First-principles data

With HISS, we obtain for V_O near the SiO2/4H-SiC(11-20) interface (layer: amorphous SiO2, distance from interface 2: 1.7 Å, bonded atoms: 2 Si) (remark: one site in one model; one charge is only metastable; the same calculation in HSE06 missed its lab check) a Fermi level above the 4H-SiC VBM at which charge states 0 and -1 have equal formation energy of 3.86 eV.